DFT results

According to r2SCAN+rVV10, Pbcn-phase HfO2 with Sc and W substituting 6.25% and 3.12% of the cations, respectively (stress-free, one quasi-random Hf29Sc2WO64 cell) has an effective coordination number around Sc of 5.9, an average first-shell bond length of Sc of 2.104 Å, an effective coordination number around Hf of 5.8, an average first-shell bond length of Hf of 2.078 Å, an effective coordination number around W of 5.6 and an average first-shell bond length of W of 1.913 Å.